Calculated properties

Q: What does ωB97M(2)//PBE0-D3(BJ) give for the gas-phase reaction BiH2(tBu) → BiH + isobutane (remark: not checked against measurements; spin-orbit coupling is treated only roughly)?
A: The heat of reaction at 298 K (ΔH, negative if exothermic) is -20.2 kJ mol⁻¹.

Q: What does PBE0-D3(BJ) give for the gas-phase reaction Cu(OiPr) → CuH + Me2CO (remark: not checked against measurements)?
A: The heat of reaction at 298 K (ΔH, negative if exothermic) is 43.2 kJ mol⁻¹ and the ΔS of reaction at T = 298 K and p = 1 bar is 153 J/(mol K).